Computed values

Compound	Symmetry	System	Method	Remark	Result
SrSnHgO2Cl2	#8	-	DFT-LDA	doubtful: it includes the strain energy of another functional's geometry	formation energy -1.8 eV per atom
IrN2	P21/c	-2.4% uniaxial strain along [010]	r2SCAN meta-GGA	-	volume 9 Å³ per atom
TiRh2Ge2	#139	+3% equibiaxial strain in (001)	r2SCAN+rVV10	-	density of states within about 0.2 eV of the Fermi level 0.674 states/eV per atom
Be2Pb2BiSb3	#5	-	DFT (PBEsol)	-	volume 29 Å³ per atom
Cu5Al	F-43m	-	MACE-MPA-0 (machine-learned potential)	-	shear modulus (Hill average) 41.07 GPa; Young's modulus (Hill average) 110.1 GPa; elastic constant C11 159.0 GPa; elastic constant C12 92.90 GPa; elastic constant C44 47.48 GPa; Poisson's ratio (Hill average) 0.340
La2Zn2Sn	#71	-	DFT (PBEsol)	-	longitudinal speed of sound in a polycrystal 3.638 km/s; transverse speed of sound in a polycrystal 1.862 km/s; elastic Debye temperature 213.9 K
tantalum nitride	#189	-	SG4	-	lowest optical phonon at the zone centre (negative if imaginary) 148.2 cm⁻¹
ScAg4	#87	-	r2SCAN+SOC	-	density of states within about 0.4 eV of the Fermi level 0.332 states/eV per atom
Sc2Zr2CoNiZn2	#107	under 4 GPa	DFT-LDA	doubtful: the average over energy may be far from the value at the Fermi level itself, and can even change the other way	density of states within about 0.2 eV of the Fermi level 0.837 states/eV per atom
Pb2SnSSe2	#164	+2% equibiaxial strain in (10-10), other strain components zero	BEEF-vdW	-	lowest optical phonon at the zone centre (negative if imaginary) -59.16 cm⁻¹
Ga2AlPAs2	P3m1	-	SevenNet-l3i5 (machine-learned potential)	without LO-TO splitting	highest zone-center phonon frequency 380 cm⁻¹
Pd3RhCo6	Amm2	-	DFT (PBEsol)	-	bulk modulus 226 GPa